dissociation step O2(a) → 2 O(a) over Rh(211) with a Cp ligand density of 1.7 nm⁻², 1.78 nm² cell
functional: harmonic transition-state theory on r²SCAN+rVV10//rev-vdW-DF2
remark: the same calculation in rev-vdW-DF2 missed its lab check on clean surfaces' barriers; it may split as it lands; the search may have missed a lower arrangement of the layer; the slab's lower magnetic state isn't used
log10 of the forward rate constant in s⁻¹ at 200 °C: 10.1
log10 of the forward rate constant in s⁻¹ at 300 °C: 10.6
log10 of the forward rate constant in s⁻¹ at 400 °C: 11.0

amorphous mixed oxide of indium, gallium and zinc in the atomic proportions 1:3:2, O atom (bonded to 1 In, 1 Ga and 1 Zn; 2.70 Å from the defect) at an O vacancy holding one H (charge +1; as H on metal; the missing O was bonded to 2 In, 1 Ga and 1 Zn; nearest metals In at 2.0 Å, Zn at 2.1 Å, In at 2.4 Å, Ga at 3.0 Å and Ga at 3.3 Å)
functional: HSE06 on r²SCAN geometries
remark: such values missed their lab check; a learned potential made the glass
nuclear quadrupole coupling constant C_Q of ¹⁷O: 4.85 MHz

a 2-atom Mg cluster on α-cristobalite SiO2(101) with 4.9 F per nm², lowest form found, unreacted with the surface
functional: r²SCAN+rVV10
remark: this method missed its lab check
cluster binding energy per atom vs. separated adatoms on the surface (positive = bound): 0.06 eV
E_detach (one atom to an isolated adatom): 0.12 eV
energy per atom relative to the bulk metal: 1.63 eV
E_b/n relative to isolated gas-phase atoms (positive = bound): 0.19 eV

amorphous mixed oxide of indium, gallium and zinc in the atomic proportions 1:3:6, Zn atom (neighbours O at 1.93, 2.01 and 2.04 Å; H at 1.64 Å; nearest metal Zn at 2.92 Å; 1.64 Å from the defect) at an O vacancy holding two H (charge +2; as one H on metal and a hydroxyl; the missing O was bonded to 4 Zn; nearest metals Zn at 1.8 Å, Zn at 2.1 Å, Zn at 2.7 Å, Zn at 2.9 Å and Ga at 3.5 Å)
functional: LAK on r²SCAN geometries
remark: such values missed their lab check; a learned potential made the glass
⁶⁷Zn C_Q: -16.0 MHz
EFG asymmetry parameter η: 0.40

Li adatom on freestanding monolayer 1T-HfS2
functional: dielectric-dependent range-separated hybrid r²SCAN
remark: a shallow level, mostly set by the cell's size; depends on the cell's size; such values missed their lab check
ε(1+/0) − E_v: 2.39 eV
donor ionization energy (1+/0): 0.67 eV
position of the +1/0 defect transition level relative to E_vac: -5.11 eV

4H-silicon carbide, nearest-neighbor Sc_Si–Be_Si pair, in its lowest form at each charge
functional: HSEsol
remark: not checked against measurements
V_rel (q = -1, E_F = VBM): 3.1 Å³
relaxation volume ΔV_rel of the -1 charge state, Fermi energy at the conduction band edge: 2.7 Å³
biaxial strain coefficient of the formation energy ((001) plane, tensile strain positive) in charge state -1, Fermi energy at the valence-band maximum: 11 meV/%
strain derivative of the defect formation energy for uniaxial stress along [100] (tensile strain positive), charge state -1, E_F at the VBM, minimum over defect orientations: -139 meV/%
max ∂E_form/∂ε for [100] uniaxial stress, tension positive, maximum taken over orientations, charge state q = -1, ε_F = VBM: 186 meV/%

the reaction HCHO* → HCO* + H* on Ru(0001) precovered with 1.3 hfac per nm², 1.59 nm² cell, hfac: hexafluoroacetylacetonate
functional: rev-vdW-DF2
d_TS(C-H), breaking bond: 1.52 Å
magnitude of the TS imaginary frequency with the slab atoms held fixed: 673 cm^-1
net Bader charge of the adsorbate at the transition state: -0.53 e
ZPVE correction to the forward barrier height: -0.15 eV

amorphous gallium zinc oxide with an atomic Ga:Zn ratio of 1:2, Zn atom (bonded to 4 O; 3.32 Å from the defect) at an O vacancy holding one H (charge -1; as H on metal; the missing O was bonded to 1 Ga and 2 Zn; nearest metals Zn at 1.4 Å, Ga at 1.6 Å, Zn at 2.3 Å, Zn at 3.2 Å and Zn at 3.3 Å)
functional: HSE06 on r²SCAN geometries
remark: such values missed their lab check; a learned potential made the glass; metals trap two of the electrons, and in HSE06 such forms are almost never as stable as charge +1; the sign means little, as η is near 1
⁶⁷Zn C_Q: -18.8 MHz

reduced-density amorphous InGaZnO4 (ρ = 4.75 g cm⁻³), In atom (neighbours O at 2.09, 2.19, 2.21, 2.32, 2.34 and 2.37 Å; nearest metal Ga at 3.02 Å; 4.75 Å from the defect) at an O vacancy holding one H (charge 0; as H on metal; the missing O was bonded to 2 In, 1 Ga and 1 Zn; nearest metals In at 1.9 Å, In at 2.5 Å, Zn at 2.6 Å, Ga at 2.9 Å and Zn at 3.4 Å)
functional: r2SCAN meta-GGA
remark: not checked against measurements; a learned potential made the glass; it may ionize in a larger cell; this method's Ga and In couplings were 30 to 70% too small in two measured radicals; the isotropic part lacks core polarization; this form is never the stable one in HSE06
isotropic part of the ¹¹⁵In hyperfine tensor: 203 MHz
¹¹⁵In hyperfine interaction along the principal axis of weakest coupling: 202 MHz
intermediate-magnitude principal value of the ¹¹⁵In hyperfine tensor: 202 MHz
principal ¹¹⁵In hyperfine coupling constant of greatest magnitude: 205 MHz

clean (110) surface of tantalum, C atom (bonded to H, 2 C and O) of intact adsorbed iPrOH, coverage 0.81 per nm²
functional: RPBE ΔSCF on r²SCAN+rVV10 geometries
remark: at best metastable, as a reacted form is lower
C 1s BE (vs. E_F, one-point calibration to experiment): 286.58 eV

α-aluminium fluoride, Ca_Al
functional: HSE06 hybrid DFT
remark: the carriers may be the host's own; a charge may not be stable; a further charge may be stable; not checked against measurements
highest stable charge state: 1 e

HCOOH on hydroxylated bixbyite In2O3(111) with 3.4 bridging OH per nm², coverage 0.56 per nm², reacted: split into CHO2 (on In) and H (on O), 1 O-H bond opened
functional: r²SCAN+rVV10
remark: not checked against measurements; other products may be lower
adsorption energy of the reacted state relative to the gas-phase molecule (negative if exothermic): -1.75 eV

gaseous NHBr2, name: dibromoamine
functional: G0W0@ωB97X-D3(BJ)//ωB97X-D3(BJ)
binding energy of the occupied level numbered 1 from the HOMO, degenerate sets counted once: 10.0 eV
binding energy of the occupied level numbered 2 from the HOMO, degenerate sets counted once: 10.8 eV
binding energy of the occupied level numbered 3 from the HOMO, degenerate sets counted once: 11.4 eV
binding energy of the occupied level numbered 4 from the HOMO, degenerate sets counted once: 11.5 eV
binding energy of the occupied level numbered 5 from the HOMO, degenerate sets counted once: 13.8 eV
binding energy of the occupied level numbered 6 from the HOMO, degenerate sets counted once: 15.1 eV

clean (110) surface of molybdenum, O atom (bonded to C, and to Mo of the surface; one of 2 alike) of intact adsorbed dicobalt hexacarbonyl tert-butylacetylene, coverage 0.65 per nm²
functional: r²SCAN+rVV10
remark: partly dissociated, with a bond stretched by over 18%
O-C bond distance: 1.28 Å
adsorbate–surface O–Mo bond length: 2.12 Å
height above the topmost non-hydrogen atom of the adsorbate-free surface: 2.2 Å

Si–Si bond breaking by HF attack on SiH2(SiH3)-SiH3 in water (cluster model for Si), 1 further explicit water, etchant at 1 mol/L, associative path
functional: ωB97M-V/SMD//B3LYP-D4
remark: this method missed its lab check
Gibbs free energy of activation ΔG‡ at 25 °C for the greatest climb from the reactants or any previously reached minimum: 149.2 kJ mol⁻¹
decadic logarithm of the Eyring–Polanyi rate per bond in s⁻¹ at 25 °C with etchant at 1 mol dm⁻³: -13.3
log10 of the bimolecular Eyring rate constant per bond (L mol⁻¹ s⁻¹, 25 °C, dilute limit): -13.3

interstitial H in amorphous In-Ga-Sn oxide (In:Ga:Sn = 4:1:1), Fermi level at the conduction band minimum, against ½H2
functional: HISS
remark: a learned potential made the glass; not checked against measurements; some of its traps are shallow in r2SCAN, and may ionise in a larger cell
standard deviation of the formation energy over sites, charge state -1: 0.64 eV

silicon vacancy (V_Si) near the interface of SiO2 with (110)-oriented Si0.75Ge0.25 coherently strained to silicon, 0.8 Å into the Si0.75Ge0.25 from interface 2, at a site bonded to 1 O + 3 Si
functional: HISS
remark: one site in one model; shallow levels aren't counted; includes a wider rearrangement of the stack
stable charge state at the VBM of Si0.75Ge0.25: 0.00 e
favored charge state under n-type-limit conditions, E_F = E_C of Si0.75Ge0.25: -1 e

clean (0001)-oriented α-Al2O3 surface, Cl atom (in Cl2OW; bonded to W) of reacted WOCl4 (split into Cl2OW (on Al and O) and 2 × Cl (on Al)), coverage 0.73 per nm²
functional: PBEsol ΔSCF on r²SCAN+rVV10 geometries
remark: not checked against measurements; other products may be lower; less sure, as electrons probably drifted into a level that the hole pulls down
Cl 2p3/2 binding energy shift relative to Cl bonded to W in gas-phase WOCl4: -1.64 eV

hexagonal vanadium disilicide (#180), bound F–vacancy pair, with the vacancy on the Si site,, F next to 2 V and 4 Si
functional: r2SCAN meta-GGA
remark: not checked against measurements
ZPE-uncorrected E_bind(F_i–vacancy) with attraction taken as positive: 3.10 eV
ZPE-corrected binding energy of interstitial fluorine to the vacancy (positive for attraction): 3.13 eV

hexagonal titanium diboride (#191), Cl_i, under 1 bar of Cl2, if no compound forms
functional: r²SCAN+rVV10 on rescaled r²SCAN geometries
remark: not checked against measurements
log10 of the equilibrium concentration of dissolved Cl in atoms per host atom at 100 °C: -166.4
log10 of the equilibrium concentration of dissolved Cl in atoms per host atom at 400 °C: -94.6
log10 of the equilibrium concentration of dissolved Cl in atoms per host atom at 800 °C: -61.3

amorphous Ga2O3, Ga atom (bonded to 4 O; 3.34 Å from the defect) at an O vacancy (charge +2; the missing O was bonded to 3 Ga; nearest metals Ga at 1.9 Å, Ga at 2.4 Å, Ga at 2.7 Å, Ga at 3.0 Å and Ga at 3.2 Å)
functional: LAK on r²SCAN geometries
remark: such values missed their lab check; a learned potential made the glass
⁷¹Ga quadrupolar coupling constant C_Q: 12.6 MHz

orthorhombic nickel monosilicide (#62), bound Br–vacancy pair, with the vacancy on the Ni site,
functional: r2SCAN meta-GGA
remark: not checked against measurements; the small cell strains the interstitial, raising its energy
common logarithm of the vacancy content per matrix atom that puts half of the Br in Br–vacancy complexes at 100 °C: -27.8
common logarithm of the vacancy content per matrix atom that puts half of the Br in Br–vacancy complexes at 400 °C: -15.6
common logarithm of the vacancy content per matrix atom that puts half of the Br in Br–vacancy complexes at 800 °C: -10.0

amorphous gallium zinc oxide with an atomic Ga:Zn ratio of 1:5, Zn atom (bonded to 4 O at 1.91 to 2.12 Å), defect-free, quenched sample 4
functional: r²SCAN with semicore states
remark: such values missed their lab check; a learned potential made the glass
⁶⁷Zn C_Q: 24.6 MHz

amorphous mixed oxide of indium, gallium and zinc in the atomic proportions 4:1:1, Ga atom (with a share of the trapped electrons; neighbours O at 1.86, 1.91 and 1.96 Å; nearest metal In at 2.78 Å; 4.8 Å from the defect) at an O vacancy holding one H (charge -1; as H on metal; the missing O was bonded to 3 In; nearest metals In at 2.0 Å, In at 2.1 Å, In at 2.3 Å, In at 3.1 Å and In at 3.3 Å)
functional: r²SCAN ΔSCF
remark: not checked against measurements; a learned potential made the glass; metals trap two of the electrons, and in HSE06 such forms are almost never as stable as charge +1; includes a lasting rearrangement of the glass; without the cell's charged background, about 0.2 eV higher per unit of positive charge
Ga 2p core-level binding energy shift relative to the Ga average in the defect-free film: -0.20 eV

tetragonal GaAlSb2 (#115), Pt_Ga, an ordered alloy
functional: r²SCAN+rVV10
remark: this charge state isn't settled
platinum Bader net charge at a total defect charge of +1: -0.72 e
platinum Bader net charge at a total defect charge of -1: -0.81 e

amorphous In-Ga-Zn oxide (In:Ga:Zn = 3:1:1), In atom (bonded to 5 O; to 6 O without the defect; 2.61 Å from the defect) at an O vacancy with one H 2.2 Å away (charge -1; as H on metal; the missing O was bonded to 4 In; the metals nearest to the vacant site are In at 1.8 Å, In at 2.0 Å, In at 2.4 Å, In at 2.6 Å and In at 3.7 Å)
functional: r2SCAN meta-GGA
remark: not checked against measurements; a learned potential made the glass; it may ionize in a larger cell; metals trap two of the electrons, and in HSE06 such forms are almost never as stable as charge +1; without the cell's charged background, about 0.2 eV higher per unit of positive charge; with the core hole its sign may differ
In 1s XPS binding energy shift (initial-state approximation) referenced to the mean of all In sites in the defect-free film: 0.16 eV
initial-state In 1s core-level binding energy shift relative to the same atom in the defect-free structure: 0.22 eV

wurtzite AlN (P63mc), B on Al's site next to Y on Al's site, charge +1, spin 1/2, about Cs symmetry, nucleus: Al with 4 N at 1.85 to 1.91 Å, 1.91 Å from the atom with the most spin, mean of 2 alike
functional: HSE06 hybrid DFT
remark: the isotropic part lacks core polarization
²⁷Al isotropic hyperfine coupling constant: -25.7 MHz
²⁷Al anisotropic hyperfine constant b (A∥ = a + 2b): 1.47 MHz

initially bare Si0.5Ge0.5(100), with buckled dimers (p(2×2)), after adsorbing 6.5 F per nm², 1.23 nm² cell
functional: r²SCAN+rVV10
remark: a rebuilt layer, which a real surface needn't reach; one random arrangement of the alloy
number of back bonds broken in the simulation cell: 12

Hf (P63/mmc), Cl migration by the interstitial mechanism, at the highest saddle for diffusion in three dimensions, Cl next to 6 Hf
functional: r2SCAN meta-GGA
remark: rough, from a coarse k-mesh
defect relaxation volume: 20.2 Å³

SiH2I2(ads) → SiH2I(ads) + I(ads) on NiSi2(111) (Si termination, Ni precoverage 15.6 nm⁻²), 1.15 nm² cell
functional: harmonic transition-state theory on r²SCAN+rVV10//rev-vdW-DF2
remark: the same calculation in rev-vdW-DF2 missed its lab check on clean surfaces' barriers
lg(k_rev/s⁻¹) at 300 °C, site-normalised, unit coverages: 5.7
log10 of the probability of reaction per surface impingement from the gas at 300 °C: 0.0

SiH3CH3* → SiH2CH3* + H* step on PtSi(011) with Si termination, axes b < a < c, and 7.6 F per nm² preadsorbed, 1.58 nm² cell
functional: harmonic transition-state theory on r²SCAN+rVV10//rev-vdW-DF2
remark: the same calculation in rev-vdW-DF2 missed its lab check on clean surfaces' barriers; the layer has a lower arrangement that the search missed; the saddle has no imaginary mode on a rigid slab; the surface itself rearranges; counts from the reactant's rearranged layer; the top may be too high, as its layer is in a higher form than the reactant's; may include a further rebuilding of the surface; any barrier to entering the layer is left out
log10 of the reactive sticking coefficient at 300 °C, neglecting site blocking by the layer: -5.1

amorphous indium zinc oxide with an atomic In:Zn ratio of 1:5, In atom (bonded to 5 O; 3.58 Å from the defect) at an O vacancy (charge +2; the missing O was bonded to 4 Zn; nearest metals Zn at 1.9 Å, Zn at 2.2 Å, Zn at 2.5 Å, Zn at 2.5 Å and Zn at 3.3 Å)
functional: r2SCAN meta-GGA
remark: not checked against measurements; a learned potential made the glass; without the cell's charged background, about 0.2 eV higher per unit of positive charge; with the core hole its sign may differ
In 1s XPS binding energy shift (initial-state approximation) referenced to the mean of all In sites in the defect-free film: 0.20 eV
initial-state In 1s core-level binding energy shift relative to the same atom in the defect-free structure: 0.08 eV